Compound  Space group  Case  Functional  Remark  Result
the transition state of the gas-phase protolysis SiHCl3 + (CH3)2NNH2 → SiHCl2NHN(CH3)2 + HCl  -  singlet path  ωB97X-D3(BJ)  -  magnitude of the imaginary wavenumber 146 1/cm; Σq_Hirshfeld (atoms of reactant 1) -0.32 e
amorphous In-Ga-Zn oxide (In:Ga:Zn = 1:3:2)  -  Ga atom (bonded to 4 O; 3.74 Å from the defect) at an O vacancy holding one H (charge +1; as H on metal; the missing O was bonded to 2 Ga and 1 Zn; nearest metals Ga at 2.0 Å, Ga at 2.0 Å, Zn at 2.9 Å, Ga at 3.2 Å and Ga at 3.3 Å)  r2SCAN  not checked against measurements; a learned potential made the glass; without the cell's charged background, about 0.2 eV higher per unit of positive charge; with the core hole its sign may differ  Ga 1s BE shift (initial state only) vs. mean Ga BE of the defect-free film 0.14 eV; Ga 1s BE shift (initial state only, same atom, defective minus pristine) -0.02 eV
the gas-phase dissociative ionization e⁻ + BaH → Ba + H⁺ + 2 e⁻  -  -  r²SCAN-D4//ωB97X-D3(BJ)  not checked against measurements  thermochemical threshold at 0 K 16.03 eV
H2S adsorbed on GaN(0001), with three Cl for every four top Ga atoms  -  coverage 0.95 per nm², intact  HSE06-D3//r²SCAN+rVV10  not checked against measurements; the slab has an unscreened polarization field; a bond of the surface opens  adsorption energy, defined as E(adsorbate/surface) − E(surface) − E(free adsorbate) -0.61 eV
the gas-phase dissociative electron attachment e⁻ + GeH(OH)3 → Ge(OH)3⁻ + H  -  -  ωB97M-V//ωB97X-D3(BJ)  not checked against measurements  thermochemical threshold at 0 K 0.93 eV
AuAl  P21/m  randomly placed Al vacancies, 6.0 per 100 lattice sites, or 12% of the Al sites, atoms at rest, averaged over directions  PBEsol + Kubo-Greenwood  not checked against measurements; the perfect host distorts too; a cell changed shape, which a film might not allow  residual resistivity ρ0 42.4 uOhm cm; ρ_res/c (c = defect concentration) 7.1 μΩ cm per % of sites
C2H4 adsorbed on amorphous Al2O3 with 7.2 F per nm²  -  coverage 0.90 per nm², intact  RPBE-D3//r²SCAN+rVV10  not checked against measurements; one small patch, and a learned potential made the glass; the surface is metastable, as it has a lower form  adsorption energy, defined as E(adsorbate/surface) − E(surface) − E(free adsorbate) -0.69 eV
ligand-exchange reaction WF6 + Al(N(CH3)2)3 → W(N(CH3)2)F5 + Al(N(CH3)2)2F in the gas phase  -  -  r²SCAN-D4//ωB97X-D3(BJ)  not checked against measurements  H(TS) − ΣH(isolated starting reactants) at 298 K for step 1 of 2 on the singlet path -17.5 kJ mol⁻¹
tetragonal (P42/nmc) ZrO2 with Si on 6.25% of the cation sites  -  clamped to the polar phase's (001) plane at +2% biaxial strain, in its own lowest orientation, one quasi-random Zr30Si2O64 cell  r2SCAN  not checked against measurements; the tetragonal cell is distorted, and is tetragonal only on average  shortest lattice parameter of the pseudocubic cell 5.038 angstrom; middle pseudocubic lattice parameter 5.161 angstrom; longest pseudocubic axis 5.435 angstrom
amorphous In-Zn oxide (In:Zn = 1:5)  -  In atom (neighbours O at 2.10, 2.11, 2.18, 2.22 and 2.34 Å; nearest metal Zn at 3.01 Å; 6.63 Å from the defect) at an O vacancy (charge +1; the missing O was bonded to 2 In and 2 Zn; nearest metals Zn at 2.0 Å, In at 2.3 Å, Zn at 2.5 Å, In at 2.9 Å and Zn at 3.3 Å)  r2SCAN  not checked against measurements; a learned potential made the glass; it may ionize in a larger cell; this method's Ga and In couplings were 30 to 70% too small in two measured radicals; the isotropic part lacks core polarization; this form is never the stable one in HSE06  ¹¹⁵In isotropic hyperfine coupling constant 126 MHz; principal ¹¹⁵In hyperfine coupling constant of least magnitude 126 MHz; ¹¹⁵In HFCC (intermediate-magnitude principal component) 126 MHz; largest-magnitude principal value of the ¹¹⁵In hyperfine tensor 127 MHz
the reaction CH2OH* → HCHO* + H* on Rh(111)  -  -  rev-vdW-DF2  -  TS O···H distance (bond cleavage) 1.48 angstrom; abs(ν_imag) at the TS, rigid slab 840 1/cm; net Bader charge of the adsorbate at the transition state -0.24 e; ZPVE correction to the forward barrier height -0.22 eV
amorphous SiO2 with one OH group per six Si atoms (Si36O75H6 model)  -  reaction Si-O + H2O → Si-OH + H-O of one molecule with one Si-O bond, saddle-point geometry for one typical bond, originally r(Si–O) = 1.62 Å, θ(Si–O–Si) = 142°, CN(attacked Si) = 4 O, CN(leaving O) = 2 Si  r²SCAN+rVV10  the glass is a bond-switching model  ν_imag (rest of the glass frozen) 621 1/cm; Si–O distance (attacked atom to leaving atom) 1.92 angstrom; d(Si–O) between the attacked atom and the O from the molecule 1.88 angstrom; interatomic distance between the reacting molecule's O and the migrating H 1.18 angstrom; d(O_leaving–H_transferred) 1.22 angstrom
Ti at the symmetric [1-100] tilt grain boundary with (11-22) boundary plane in hcp Ru  -  one solute per 0.95 nm² of boundary area  r2SCAN  this method missed its lab check  min E_seg vs. substitutional solute in bulk Ru (E_seg < 0: segregation favored) -0.28 eV
InGaZnO4 in the amorphous phase  -  Ga atom (bonded to 4 O; 2.38 Å from the defect) at interstitial H (charge -1; as a hydroxyl; nearest metals Zn at 2.2 Å, Ga at 2.4 Å, Ga at 2.6 Å, In at 2.7 Å and Ga at 3.1 Å)  HSE06 on r²SCAN geometries  such values missed their lab check; a learned potential made the glass; the structure isn't a minimum in HSE06; metals trap two of the electrons, and in HSE06 such forms are almost never as stable as charge +1; includes a lasting rearrangement of the glass; the sign means little, as η is near 1  C_Q (e²qQ/h) of ⁷¹Ga -10.6 MHz
amorphous TiO2 with 4.1 OH per 100 Å² of surface  -  TiCl4 adsorbed on a full inhibitor layer of bis(dimethylamino)dimethylsilane (bound by SiMe2(NMe2)2 + H* → SiC4H12N* + C2H7N; 2.0 per nm²), less one molecule per cell,, in-plane cell area 1.46 nm², pressure of the gas 10 Pa  transition-state theory on rev-vdW-DF2//r²SCAN+rVV10  not checked against measurements; one patch of a glass that a learned potential made; with estimated vibrations  log10 of the fractional coverage of physisorbed or chemisorbed intact molecules in equilibrium with the gas at 250 °C, not counting reactions -4.9
V_O in amorphous In-Ga-O (In:Ga = 2:1 at. ratio)  -  realization no. 1 of the 180-atom cell  HSE06 (relaxed in HSE06)  a learned potential made the glass; not checked against measurements  long-range migration barrier from the lowest-energy site, charge state +2 1.23 eV
bare Ge(001)-2×1 surface  -  reaction AsH3(g) → AsH2* + H* (dissociative adsorption; AsH2 goes to the Ge atom and H to the Sn atom) at neighbouring atoms of two dimers in one row (bare Ge and bare Sn), 2.56 nm² slab cell  transition-state theory on rev-vdW-DF2//r²SCAN+rVV10  r2SCAN+rVV10 missed its lab check on barriers; the adsorbed state is at another site  log k (base 10, s⁻¹) referenced to the adsorbed state, T = 300 °C 7.3; log k (base 10, s⁻¹) referenced to the adsorbed state, T = 400 °C 8.0; log k (base 10, s⁻¹) referenced to the adsorbed state, T = 500 °C 8.6
β-Ga2O3  -  O monovacancy, 3-fold Ga-coordinated O site, mean distance 1.91 Å, total magnetic moment 0 μB for q = +2 and 1 μB for q = +1, metastable configuration for q = +2  HSE06  one charge is never the lowest (negative U); one vibration describes it poorly; from an extrapolated curve; such barriers missed their lab check, and real ones can be far lower  height of the crossing point above the initial-state minimum in the configuration coordinate diagram, electron capture at q = +2 0.21 eV; Marcus barrier for electron capture in charge state +2 0.12 eV
cubic Cu  Fm-3m  Sc substituting for Cu at the (111) coherent twin boundary  PBEsol on r²SCAN geometries  not checked against measurements  segregation energy at the site closest to the fault plane (negative = bound) -0.010 eV; E_seg at the most stable site near the fault, negative for binding -0.020 eV
gas-phase ion-pair formation e⁻ + HfCpCl2 → HfCl2⁺ + Cp⁻ + e⁻  -  -  B2GP-PLYP-D3(BJ)//ωB97X-D3(BJ)  not checked against measurements  thermochemical threshold at 0 K 10.43 eV
CoSi2  -  B-steps, running along a close-packed direction with triangular microfacets, on the (111) surface, fluorite phase, monolayer step from vicinal (110), unreconstructed 4.3 Å terraces topped by an intact Si-Co-Si triple layer, edge termination ranked second in stability by PBEsol at the middle of the chemical potential range, its most undercoordinated atom Si with 3 neighbors, 1 extra Si per repeat unit beyond bulk and terraces  RPBE on rescaled PBEsol geometries  the same calculation in r2SCAN+rVV10 missed its lab check  formation energy per step period at the center of the chemical potential range bounded by the pure elements 1322 meV; step formation energy β per unit length (chemical potentials halfway between the elemental limits) 347.3 meV/Å; formation energy per step period at the chemical potential of elemental cobalt 1640 meV; formation energy per step period at the chemical potential of elemental silicon 1005 meV
cubic Ta  Im-3m  free-standing (110) slab, 3.04 nm thick,, 13 ML, T = 300 K, I ∥ [1-1-1]  RPBE on rescaled r²SCAN geometries  not checked against measurements; a lower magnetic state may have been missed  ballistic conductance per unit width 53.3 G₀/nm; Sharvin conductance per unit area 1.34 ×10¹⁵ S/m²; Sharvin conductance per unit area relative to the bulk value 0.796; σ/σ_bulk (same constant τ) 0.660
pair of neutral C and Au atoms in vacuum  -  lowest-energy state found, separate α and β spatial orbitals  scalar-relativistic r²SCAN  -  ⟨S²⟩ at 1.1 Å 0.75; ⟨S²⟩ at 1.2 Å 0.75; ⟨S²⟩ at 1.3 Å 0.76; ⟨S²⟩ at 1.4 Å 0.76; ⟨S²⟩ at 1.5 Å 0.76; ⟨S²⟩ at 1.6 Å 0.76
cubic MgO  Fm-3m  primary knock-on oxygen atom, PKA bonded to 6 Mg, 184-atom supercell, T = 0 K, recoil about 3° off [111] and 53° from the direction to a bonded neighbor, impact parameter 0.2 Å with the Mg atom 3.6 Å ahead  r²SCAN molecular dynamics  -  maximum kinetic energy of any atom other than the PKA at a recoil energy of 35.7 eV 14.9 eV; maximum kinetic energy of any atom other than the PKA at a recoil energy of 42.8 eV 21.0 eV; maximum kinetic energy of any atom other than the PKA at a recoil energy of 51.4 eV 28.2 eV; maximum kinetic energy of any atom other than the PKA at a recoil energy of 61.6 eV 36.4 eV; maximum kinetic energy of any atom other than the PKA at a recoil energy of 67.5 eV 41.1 eV; maximum kinetic energy of any atom other than the PKA at a recoil energy of 74 eV 46.2 eV
amorphous In2O3  -  O atom (neighbours In at 2.15 Å (which has 6 O), In at 2.15 Å (5 O), In at 2.22 Å (6 O), In at 2.60 Å (5 O)), defect-free, quenched sample 1, 1 eV broadening, energy scale calibrated to ZnO's measured peak  r²SCAN with half a core hole  such values missed their lab check; a learned potential made the glass  O K-edge absorption threshold (taken at a cross-section of 0.25 Mb) 531.08 eV; normalized first moment of the O K-edge XAS spectrum over 528–548 eV 537.91 eV; energy position of peak 1 of 3 in the O K-edge X-ray absorption near-edge structure 533.1 eV; photon energy of O K-edge absorption peak 2 of 3 537.4 eV; O K-edge absorption peak energy (3rd of 3 peaks) 539.3 eV
bare Mo(110) surface  -  reaction GaMe3 → GaMe2* + Me* (GaMe3 = trimethylgallium) at a full inhibitor layer of (dimethylamino)trimethylsilane (bound by SiMe3(NMe2) → SiC5H14N* + ½ H2; 2.0 per nm²), in-plane cell area 1.54 nm², pressure of the gas 10 Pa  transition-state theory on rev-vdW-DF2//r²SCAN+rVV10  not checked against measurements; from a constrained structure, not a true saddle; the inhibitors move aside, over an unknown barrier; the product can fall back, so it assumes a further step that takes 1 s; the top may be a constrained point on the way into the layer; with estimated vibrations  common logarithm of the net per-site reaction rate in s⁻¹ at 150 °C, competition from other reactions ignored 1.2; common logarithm of the net per-site reaction rate in s⁻¹ at 250 °C, competition from other reactions ignored 0.8; common logarithm of the net per-site reaction rate in s⁻¹ at 350 °C, competition from other reactions ignored -1.2
unsupported 3-cation-layer HfO2 (110) slab cleaved from the cubic Fm-3m phase  -  bare surfaces, constrained to its original symmetry  HSE06 on r²SCAN+rVV10 geometries  not checked against measurements; keeps its phase only while its symmetry is held; the k-mesh can miss a band edge  E_vac − E_CBM(bulk) averaged over both faces 0.89 eV
gaseous HCOOMe  -  name: methyl formate  binary-encounter-Bethe (BEB) theory on Hartree-Fock orbitals with an ωB97M-V threshold  not checked against measurements  12 eV total electron ionisation (EI) cross-section 0.0657 Å²; 15 eV total electron ionisation (EI) cross-section 0.402 Å²; 20 eV total electron ionisation (EI) cross-section 1.55 Å²; 30 eV total electron ionisation (EI) cross-section 3.88 Å²; 50 eV total electron ionisation (EI) cross-section 6.23 Å²; 70 eV total electron ionisation (EI) cross-section 7.04 Å²
gaseous MoClBr  -  name: bromochloromolybdenum  ωB97M-V//ωB97X-D3(BJ)  -  Mo 4d contribution to the hole orbital after ionisation without geometry relaxation 64 %; Br 4p contribution to the hole orbital after ionisation without geometry relaxation 19 %; Cl 3p contribution to the hole orbital after ionisation without geometry relaxation 14 %; r.m.s. radius of the orbital that loses an electron on vertical ionisation 1.7 angstrom
orthorhombic Si2N2O  Cmc2_1  O-on-N antisite, defect charge of +1  r2SCAN  -  QTAIM charge of a single O atom 0.0 Å away from the defect centre -1.67 e; mean Bader charge on 3 Si atoms at 1.8 Å from the defect centre 3.14 e; QTAIM charge of a single O atom 2.6 Å away from the defect centre -1.63 e; mean Bader charge on 2 O atoms at 2.7 Å from the defect centre -1.63 e; QTAIM charge of a single N atom 2.7 Å away from the defect centre -2.30 e; mean Bader charge on 5 N atoms at 2.8 Å from the defect centre -2.30 e
the gas-phase reaction W(O)Et4 → W(O)Et3 + Et  -  -  r²SCAN-D4//PBE0-D3(BJ)  -  bond dissociation enthalpy at 298 K 168.3 kJ mol⁻¹
the gas-phase ligand exchange Ir(EtCp)(chd) + Al(CH3)3 → Ir(CH3)(chd) + Al(EtCp)(CH3)2  -  chd: 1,3-cyclohexadiene  PW6B95-D3(BJ)//ωB97X-D3(BJ)  not checked against measurements  ΔH_rxn at 298 K 172.3 kJ mol⁻¹